{"formula": "reaction Ru(cymene)(chd)* → Ru(cyclo[CH2CHCHCHCHCH])(cymene)* + H* on Ru(0001) precovered with 5.0 O per nm²", "case": "1.59 nm² cell, chd: 1,3-cyclohexadiene, cymene: p-cymene", "xc": "rev-vdW-DF2", "C-H separation at the saddle point for the dissociating bond [angstrom]": 1.60, "magnitude of the imaginary frequency at the transition state in the rigid-slab approximation [cm⁻¹]": 912, "transition-state net Bader charge of the adsorbate [e]": 0.21, "change in forward activation energy on including zero-point energy [eV]": -0.18}
{"formula": "reaction Ni(EtCp)2(g) + Al(CH3)3(g) → NiAl(s) + 2 cyclo[C(CHCH3)CHCHCHCH](g) + 3/2 C2H4(g) + 5/2 H2(g)", "xc": "r2SCAN+rVV10//rev-vdW-DF2", "remark": "this method missed its lab check, putting depositions too far uphill", "reaction energy without zero-point or thermal corrections [eV]": 2.47, "reaction free energy ΔG(T = 200 °C, p_i = 1 bar for each gas) [eV]": -0.38, "reaction free energy ΔG(T = 300 °C, p_i = 1 bar for each gas) [eV]": -0.86, "reaction free energy ΔG(T = 400 °C, p_i = 1 bar for each gas) [eV]": -1.35}
{"formula": "Cu", "sg": "Fm-3m, no. 225", "case": "Ge randomly substituted for Cu, 2.9 defects per 100 lattice sites", "xc": "PBEsol", "smallest nearest-neighbour separation between germanium atoms [angstrom]": 2.78, "minimum interatomic distance r_min for Ge-Cu pairs [angstrom]": 2.46, "smallest nearest-neighbour separation between copper atoms [angstrom]": 2.46}
{"formula": "amorphous In-Ga-Zn oxide (In:Ga:Zn = 3:1:1)", "case": "O atom (bonded to 2 In and 1 Zn at 1.93 to 2.09 Å), defect-free, quenched sample 8", "xc": "HSE06 on r2SCAN geometries", "remark": "such values missed their lab check; a learned potential made the glass", "C_Q(¹⁷O) [MHz]": 4.11}
{"formula": "gaseous RhCl(PF3)2", "case": "10 Pa mixed with 100 Pa of N2", "xc": "unimolecular rate theory on ωB97M(2)//PBE0-D3(BJ)", "remark": "the same calculation in ωB97M-V missed its lab check on main-group rates; faster routes may be missing", "log10(k_max / s⁻¹) for total one-step unimolecular decomposition at 100 °C, with k_max an upper bound": -12.8, "log10(k_max / s⁻¹) for total one-step unimolecular decomposition at 200 °C, with k_max an upper bound": -5.8, "log10(k_max / s⁻¹) for total one-step unimolecular decomposition at 300 °C, with k_max an upper bound": -1.3, "log10(k_max / s⁻¹) for total one-step unimolecular decomposition at 400 °C, with k_max an upper bound": 1.9}
{"formula": "reaction Ti(CH3)Cl3* → TiCl3* + CH3* on Si-terminated C54-TiSi2(111) precovered with 8.8 CH3 per nm²", "case": "in-plane cell area 1.36 nm²", "xc": "harmonic transition-state theory on rev-vdW-DF2", "remark": "this method missed its lab check on clean surfaces' barriers; the surface itself rearranges; the layer rearranges into a higher form than its reference, and a lower one may exist; may include a further rebuilding of the surface; only an estimate, as no saddle converged; may be too fast, as any rise to the separated fragments isn't counted", "log10(s_r) at 300 °C, with s_r the reactive sticking coefficient without blocking by the layer": -22.3}
{"formula": "transition state in the aqueous cleavage of the Si-O bond of Si(CH=CH2)(CH3)2-OSiH3 (a cluster model of a silylated oxide or low-k film) by HF with H3O⁺", "case": "3 further explicit waters, etchant at 1 mol/L, its parts already together, direct path with no adduct; at this point: Si-F forms, Si-O breaks and 3 H transfers", "xc": "B3LYP-D4/C-PCM", "distance between the central Si and the leaving O [angstrom]": 1.872, "abs(ν_imag) [cm⁻¹]": 252, "length of the forming Si–F bond [angstrom]": 2.206, "angle θ between the incipient bond and the bond to the leaving group (LG) [°]": 178}
{"formula": "single Ni_Sc defect 4.8 Å beneath the Sc-terminated ScSi(010) surface", "case": "c shortest, b longest axis (c < a < b)", "xc": "rev-vdW-DF2", "remark": "this method missed its lab check on pure metals", "substitutional defect formation energy E_f (μ_Ni from ferromagnetic bulk Ni, μ_Sc from bulk Sc) [eV]": 2.31}